CrPd₅Cu₄ in #123 / r²SCAN / field gradient Vzz (Cr) 0.97 ×10²¹ V/m² / field gradient's asymmetry (Cr) 0.00 / quadrupole coupling size (Cr) 3.53 MHz / highest NQR line (Cr) 1.77 MHz
BaEu₂V₂O₈ in #166 / r²SCAN / volume 14 Å³/atom